Simulation summary

formula & symmetry & method & result \\
\hline
Sc$_2$SeS & R3m, #160 & TPSS & cell volume per atom 19.0 Å³ per atom \\
BaLa$_2$Ca$_3$ & P4/mmm, #123 & DFT-HSE06 & electronic DOS in a window of about ±0.4 eV centered on the Fermi energy 1.132 states/eV per atom; highest Γ-point phonon frequency of the simulation cell 159.3 cm⁻¹ \\